Simulation summary

Within HSE06 on r2SCAN geometries, a single interstitial Ge atom in a-Al2O3 (charge q = +2, EF − E_VBM = Eg/2, mean of the per-cell minimum-energy sites) (remark: not checked against measurements; a learned potential made the glass) is found to have a solution energy (against a free Ge atom) of -2.74 eV.
Zn_{Al} in CuAl2 (copper dialuminide) (space group No. 140) was studied in r²SCAN (remark: not checked against measurements), where its solution energy (against bulk Zn and bulk Al) equals 0.37 eV.
a single interstitial Li atom in a-Si3N4 (charge q = +1, EF − E_VBM = Eg/2, mean of the per-cell minimum-energy sites) was studied in DD-PBE0 on r2SCAN geometries (remark: not checked against measurements; a learned potential made the glass; the guest binds to a flaw of the glass in some cells; the glass settled further in some cells), where its solution energy (against a free Li atom) equals -3.12 eV.
Within HSE06 on r2SCAN geometries, an extra Mg atom in amorphous SiBCN with 8% H (charge 0, mean over cells' lowest sites) (remark: not checked against measurements; the glass is a bond-switching model; the guest binds to a flaw of the glass in some cells) is found to have a solution energy (against a free Mg atom) of -4.48 eV.
Within HSE06 on r2SCAN geometries, an extra Y atom in amorphous Si4O5N2 (charge 0, mean over cells' lowest sites) (remark: not checked against measurements; a learned potential made the glass; an electronic state is unsure) is found to have a solution energy (against a free Y atom) of -5.57 eV.
One HCl molecule in FSG (SiOF) with 7 at.% F (modeled as Si36F8O68) (most stable site in a single supercell, center 2.9 Å from the nearest unperturbed host atom, shortest guest–host distance d(H–F) = 2.32 Å) was studied in PBE0-D3(BJ) on r2SCAN+rVV10 geometries (remark: not checked against measurements; the glass is a bond-switching model), where its solution energy (from the free gas, negative if bound) equals -0.38 eV.
Within r²SCAN, the V_Rh–O complex in RhSi (rhodium silicide) (space group No. 62) (O coordination: 3 Si, incl. E_f(V_Rh) vs. elemental Rh, O source: O2 gas) (remark: not checked against measurements) is found to have a solution energy (without zero-point energy) of 0.27 eV and a solution energy (with zero-point energy) of 0.31 eV.
Within DD-PBE0 on r2SCAN geometries, an interstitial Rh in organosilicate glass (SiCOH) with a methyl-to-Si ratio of 1 (charge q = +1, EF − E_VBM = Eg/2, mean of the per-cell minimum-energy sites) (remark: not checked against measurements; the glass is a bond-switching model; this method may prefer other sites) is found to have a solution energy (against a free Rh atom) of -1.14 eV.
Zn_{Al} in TiAl3 (titanium trialuminide) (space group No. 139) (energetically preferred site among the inequivalent ones) was studied in optB86b-vdW on r2SCAN geometries (remark: not checked against measurements), where its solution energy (against bulk Zn and bulk Al) equals 0.49 eV.
The V_Ru–Cl complex in RuSi (ruthenium monosilicide) (space group No. 221) (6 Si and 2 Ru around Cl, counting Ru vacancy formation relative to pure Ru, Cl supplied by HCl with loss of H2) was studied in r²SCAN (remark: not checked against measurements), where its solution energy (without zero-point energy) equals 7.34 eV and its solution energy (with zero-point energy) equals 7.34 eV.
Within r2SCAN+rVV10 on rescaled r2SCAN geometries, the V_Os–B complex in AlOs (space group No. 221) (B next to 7 Os and 1 Al, one Al atom moved from its own site to a site of Os, including the vacancy's formation, B taken from α-rhombohedral B, removed Os referred to the pure element) (remark: not checked against measurements) is found to have a solution energy (without zero-point energy) of 1.91 eV.
Within r²SCAN, interstitial H in NiAl (space group Pm-3m) (most stable site, H next to 2 Ni, H taken from H2 gas) (remark: not checked against measurements) is found to have a solution energy (without zero-point energy) of 0.75 eV and a solution energy (with zero-point energy) of 0.81 eV.
One Xe atom in OSG (SiCOH) with one methyl group per Si atom (modeled as Si22C22O33H66) (most stable site in a single supercell, center 2.68 Å from the nearest unperturbed host atom, shortest guest–host distance d(Xe–H) = 3.07 Å) was studied in r2SCAN on r2SCAN+rVV10 geometries (remark: not checked against measurements; the glass is a bond-switching model), where its solution energy (from the free gas, negative if bound) equals 0.01 eV.
N_{i} in Al3Ru2 (space group No. 139) (energetically preferred site, N with 2 Al and 4 Ru neighbors, NH3 as the N source, H2 released) was studied in r2SCAN+rVV10 on rescaled r2SCAN geometries (remark: not checked against measurements), where its solution energy (without zero-point energy) equals 1.25 eV and its solution energy (with zero-point energy from r2SCAN) equals 0.84 eV.
an extra Cu atom in borosilicate glass with four B to 15 Si (charge 0, mean over cells' lowest sites) was studied in DD-PBE0 on r2SCAN geometries (remark: not checked against measurements; the glass is a bond-switching model), where its solution energy (against a free Cu atom) equals 0.27 eV.
Within PBEsol on r2SCAN geometries, a single interstitial Mo atom in a-Ta50Si20N30 (initially placed in the largest voids and relaxed, averaged over sites) (remark: not checked against measurements; a learned potential made the glass; the glass settled further at some sites) is found to have a solution energy (against bulk Mo) of 0.10 eV.
Within PBEsol on r2SCAN geometries, Cu_{i} in NiSi (nickel monosilicide) (space group No. 62) (remark: not checked against measurements; it pushes an atom of Ni off its site) is found to have a solution energy (against bulk Cu) of 1.73 eV.
Within r2SCAN+rVV10 on r2SCAN geometries, a single interstitial Cu atom in a-Si4O5N2 (charge q = +1, EF − E_VBM = Eg/2, mean of the per-cell minimum-energy sites) (remark: not checked against measurements; a learned potential made the glass) is found to have a solution energy (against bulk Cu) of 1.33 eV and a solution energy (against a free Cu atom) of -2.81 eV.
Cu_{i} in V2AlC (vanadium aluminum carbide) (space group No. 194) was studied in optB86b-vdW on r2SCAN geometries (remark: not checked against measurements), where its solution energy (against bulk Cu) equals 2.01 eV.
Within optB86b-vdW on r2SCAN geometries, Pd on Si's site in TiSi2 (space group Fddd) (rich limits set by the pure elements or spontaneous vacancies, ignoring other compounds) (remark: not checked against measurements) is found to have a solution energy (Ti-rich, Pd from bulk Pd) of 0.26 eV and a solution energy (Si-rich, Pd from bulk Pd) of 1.08 eV.
One Xe atom in amorphous Si4O5N2 network (most stable site in a single supercell, center 3.16 Å from the nearest unperturbed host atom, shortest guest–host distance d(Xe–O) = 3.22 Å) was studied in rev-vdW-DF2 on r2SCAN+rVV10 geometries (remark: not checked against measurements; a learned potential made the glass), where its solution energy (from the free gas, negative if bound) equals -0.14 eV.
Within PBEsol on r2SCAN geometries, Sn_{W} in WSi2 (tungsten disilicide) (space group No. 139) (element-rich limits at μi = μi(pure element) or where a vacancy formation energy reaches zero, other compounds neglected) (remark: not checked against measurements; may not be converged with the cell's size) is found to have a solution energy (W-rich, Sn from bulk Sn) of 5.98 eV and a solution energy (Si-rich, Sn from bulk Sn) of 4.64 eV.
Ru_{i} in MoSi2 (molybdenum disilicide) (space group No. 139) was studied in optB86b-vdW on r2SCAN geometries (remark: not checked against measurements; may not be converged with the cell's size), where its solution energy (against bulk Ru) equals 5.08 eV.
One NH3 molecule in amorphous SiO2 of low density (at one cell's lowest site, centred 2.39 Å from the nearest atom of the undisturbed glass, closest contact N to Si 1.98 Å) was studied in rev-vdW-DF2 on r2SCAN+rVV10 geometries (remark: not checked against measurements; the glass is a bond-switching model), where its solution energy (from the free gas, negative if bound) equals -0.73 eV.